DFT results

crystal  space group  method  result
Ag$_5$Sn$_2$Te$_7$  C2  r²SCAN+rVV10  Ag 4d PDOS at E$_F$ (states/eV/Ag atom) 0.18; Sn 5s PDOS at E$_F$ (states/eV/Sn atom) 0.011; Sn 5p PDOS at E$_F$ (states/eV/Sn atom) 0.042; Te 5s PDOS at E$_F$ (states/eV/Te atom) 0.004; Te 5p PDOS at E$_F$ (states/eV/Te atom) 0.56
Ag₂CeBa₂Se₅  C2/m, monoclinic  r²SCAN+rVV10  effective mass of holes in the b direction 0.49 m0; effective mass of holes at 9° to the a-axis 1.4 m0; m* of holes at 9° from the normal to (001) 4.5 m0
Ba$_4$Hg$_3$Tl  I4/mmm  r2SCAN meta-GGA  unscreened Drude plasma energy 3.86 eV; lowest plasmon energy ħω_pl 6.21 eV; plasmonic quality factor −ε$_1$/ε$_2$ at 633 nm 0.77; solar-weighted absorptance of an optically thick sample 33 %; luminous transmittance of a 10 nm thick film 39 %; width of the energy range where the principal components of Re ε differ in sign 0.00 eV
Tl$_4$CdPu$_3$O$_{12}$  Im$\bar{3}$m  r²SCAN+U  μ$_{0M}$ 0.22 T